First-principles data

According to DFT-r2SCAN, the (1 1 0) facet of cubic Sc3SnN (scandium tin nitride) (Pm-3m, no. 221) has a surface formation energy of 1.53 J m-2.

According to DFT-r2SCAN, the (11-26) surface of CuPt-ordered Ga2AsP (R3m) has a surface formation energy of 0.97 J m-2.

At the r2SCAN+rVV10 level, the (011) surface of KZnScTe3 (Cmcm) shows a surface formation energy of 0.42 J m-2.

According to r2SCAN+rVV10, the (331) surface of RaF2 (Fm-3m) has a surface formation energy of 0.50 J m-2.